DFT results

| compound | system | method | min. nonbonded d(H···S), H in adsorbate, S in surface [Å] |
|---|---|---|---|
| tBuOH adsorbed on a free monolayer of MoS2 | molecular adsorption, coverage 0.72 nm⁻² | r2SCAN+rVV10 | 2.87 |